{"compound": "Rb3WO4F", "space_group": "P63mc", "method": "DD-r²SCANH with spin-orbit coupling", "offset of the lowest direct gap above the band gap computed with DD-r²SCANH [eV]": 0.00}
{"compound": "LiGaO2 (lithium gallium oxide)", "space_group": "I41/amd", "method": "DD-r²SCANH with spin-orbit coupling", "offset of the lowest direct gap above the band gap computed with DD-r²SCANH [eV]": 0.30}